DFT results

(2×1)-reconstructed Si(100) with OH/H-capped dimers (one of each per dimer, every OH on the same side of the row) after OH→Cl exchange of 1.7 per nm², 1.18 nm^2 surface supercell by HSE06//r2SCAN+rVV10 (remark: r2SCAN+rVV10 missed its lab check on level shifts) → vacuum-level shift ΔE_vac from the unmodified surface, with the slab-interior potential as reference 0.62 eV
hydroxylated α-Al2O3(0001), with 15.3 bridging OH per nm², after adsorbing 0.7 HF per nm², 1.37 nm² cell by r2SCAN+rVV10 (remark: a rebuilt layer, which a real surface needn't reach) → vacuum-level shift ΔE_vac from the unmodified surface, with the slab-interior potential as reference 0.08 eV
a rearranged form of bare monoclinic HfO2(001), after adsorbing 17.1 HF per nm², 1.05 nm² cell by rev-vdW-DF2//r2SCAN+rVV10 (remark: a rebuilt layer, which a real surface needn't reach) → vacuum-level shift ΔE_vac from the unmodified surface, with the slab-interior potential as reference -1.11 eV
initially clean β-Si3N4(10-10) with 6.0 Cl/nm² adsorbed, 1.32 nm^2 surface supercell by r2SCAN+rVV10 (remark: a rebuilt layer, which a real surface needn't reach) → vacuum-level shift ΔE_vac from the unmodified surface, with the slab-interior potential as reference 0.09 eV
reconstructed clean β-Ga2O3(010) surface after adsorption of 7.3 H/nm², 1.37 nm^2 surface supercell by r2SCAN+rVV10 (remark: a rebuilt layer, which a real surface needn't reach) → vacuum-level shift ΔE_vac from the unmodified surface, with the slab-interior potential as reference -1.61 eV
SiO2(101) (α-cristobalite, 4.9 single silanols per nm² as prepared) after adsorption of HF to a coverage of 4.9 per nm², 1.63 nm^2 surface supercell by rev-vdW-DF2//r2SCAN+rVV10 → vacuum-level shift ΔE_vac from the unmodified surface, with the slab-interior potential as reference 0.99 eV
initially bare (10-10)-oriented AlN after a surface uptake of 4.3 × 10¹⁴ HBr/cm², 0.93 nm^2 surface supercell by r2SCAN+rVV10 → vacuum-level shift ΔE_vac from the unmodified surface, with the slab-interior potential as reference 1.56 eV
initially bare wurtzite ZnO(10-10) with 3.0 O per 100 Å² each replaced by 2 Cl, 1.34 nm^2 surface supercell by r2SCAN+rVV10 (remark: a rebuilt layer, which a real surface needn't reach) → vacuum-level shift ΔE_vac from the unmodified surface, with the slab-interior potential as reference 0.45 eV
initially bare (100)-oriented MgO after a surface uptake of 0.7 × 10¹⁴ HCl/cm², 1.41 nm^2 surface supercell by HSE06//r2SCAN+rVV10 → vacuum-level shift ΔE_vac from the unmodified surface, with the slab-interior potential as reference 0.92 eV
initially bare anatase TiO2(101) surface at an adsorbed HBr coverage of 2.6 nm⁻², 1.16 nm^2 surface supercell by r2SCAN+rVV10 → vacuum-level shift ΔE_vac from the unmodified surface, with the slab-interior potential as reference 0.65 eV